formula; space group; case; method; remark; Fermi contact term for ⁶⁹Ga [MHz]; ⁶⁹Ga anisotropic hyperfine parameter b (A∥ = a + 2b) [MHz]
wurtzite gallium(III) nitride; -; Na dopant on a Ga site (Na_{Ga}), charge +1, spin 3/2, about C3v symmetry, nucleus: Ga with 4 N at 1.94 to 1.95 Å, 3.45 Å from the atom with the most spin, mean of 3 alike; r2SCAN on HSE06 geometries; "the isotropic part lacks core polarization; in a test radical the isotropic part was over 25% off the all-electron value"; -5.15; 0.23
beta-gallium(III) oxide; #12; vacancy-F pair (v_{Ga}–F_{O}), charge +1, spin 3/2, on the Ga site with 4 O at a mean 1.84 Å and the O site with 3 Ga at a mean 1.91 Å, about Cs symmetry, nucleus: Ga with 6 O at 1.91 to 2.12 Å, 4.51 Å from the atom with the most spin; DD-PBE0 on HSE06 geometries; "the ground state is unsure; the isotropic part lacks core polarization"; -26.8; 0.43